With HISS, we obtain for NiCr4Ta5 (P4/mmm) a computed band gap of 0.00 eV.
Calculations on NbZr5C5 (C2/m) (-0.75% [001] uniaxial strain) with hybrid DFT (HSE06) yield a computed band gap of 0.00 eV.
Calculations on Ba3Hg4Ge2 (C2/m) with DFT (r2SCAN) yield a computed band gap of 0.00 eV.
Calculations on Co2MgCaSi2 (P-3m1) with TPSS yield a computed band gap of 0.00 eV.
With r²SCAN+SOC, we obtain for SnTi3 (Pm-3m) (under biaxial strain of -2.4% in the (110) plane) a computed band gap of 0.00 eV.
Calculations on Pb2Zr3HfAs2 (P3m1) (constrained to the HfZr3Sb2As2 lattice) with r²SCAN+SOC yield a computed band gap of 0.00 eV.
With HSE06+D3, we obtain for C5H8Se3 (C2/c) (constrained to the C5H8Te3 lattice) a computed band gap of 2.74 eV.
Calculations on CSe2 (Pbcn) with HSE06+D3 yield a computed band gap of 3.11 eV.
With hybrid DFT (HSE06), we obtain for HfZr5C6 (C2/m) a computed band gap of 0.00 eV.
Calculations on MnPb4Se2Te3 (I4mm) (under biaxial strain of +2.4% in the (001) plane) with TPSSh (remark: not the ground state) yield a computed band gap of 0.88 eV.
Calculations on Ga2In3As2Sb3 (Cm) with vdW-DF2 yield a computed band gap of 0.00 eV.
Experiment gives unstrained GaInO3 (β-Ga2O3 type, C2/m) a band gap of 3.3 eV (approximate). With hybrid DFT (HSE06), we obtain for GaInO3 (P61) (-1% [0001] uniaxial strain) a computed band gap of 3.65 eV.
Calculations on HgZn7Se7Te (P3m1) (+1% [0001] uniaxial strain) with hybrid DFT (HSE06) yield a computed band gap of 1.02 eV.
Calculations on Pt2Mo-type VNi2 (Immm) (+2.4% biaxial strain in the (001) plane) with vdW-DF3-opt1 yield a computed band gap of 0.00 eV.
When CuGaS2 (chalcopyrite, I-42d) is measured, the band gap is 2.4 eV (300 K). With hybrid DFT (HSE06), we obtain for CuAu-ordered CuGaS2 (P-4m2) a computed band gap of 1.78 eV.
Calculations on PbMg2Zn2SeTe4 (Cm) with PBE0-1/3 yield a computed band gap of 2.95 eV.